Simulation summary

TiCu [No. 129], -4.5% biaxial strain parallel to (001)
functional: LDA
remark: without LO-TO splitting
highest optical phonon frequency at Γ: 319 cm^-1

AgNaCl2 [No. 166]
functional: PBEsol
remark: without LO-TO splitting
highest optical phonon frequency at Γ: 186 cm^-1

Co5Cu3 [No. 42]
functional: MEAM (force field)
remark: without LO-TO splitting
highest optical phonon frequency at Γ: 252 cm^-1

Al3PAs2 [Cmc21], +3% uniaxial strain along [010], other dimensions held
functional: PBEsol
remark: without LO-TO splitting
highest optical phonon frequency at Γ: 400 cm^-1